Calculated properties

SG4 gives Mo2Mn3Co (R-3m) an average volume per atom of 11.9 A^3/atom.

optB88-vdW gives Nb2VC2 (C2/m) (remark: doubtful: it includes the strain energy of another functional's geometry) an E_f of -0.58 eV per atom.